Calculated properties

Calculations on MoO2Cl2 adsorbed on a full inhibitor layer of (dimethylamino)trimethylsilane (bound by SiMe3(NMe2) → SiC5H14N* + ½ H2; 1.8 per nm²) on clean Pt(111) (simulation cell cross-section 1.67 nm²) with r²SCAN+rVV10 yield a shortest adsorbate–surface Cl–Pt distance (Cl of the adsorbate, Pt of the surface) of 3.28 Å, a Mo height of the precursor above the pristine layer's top heavy atom of 0.3 Å and a net molecular charge in the adsorbed state (Bader partitioning) of -0.34 e.